Al2B6N5P3 (P3m1), -4.5% isotropic strain within the (0001) plane by PBEsol (remark: without LO-TO splitting) => highest optical phonon frequency at Γ 1072 cm⁻¹
BiAlO2S (P4mm) by HISS (remark: without LO-TO splitting) => highest optical phonon frequency at Γ 589 cm⁻¹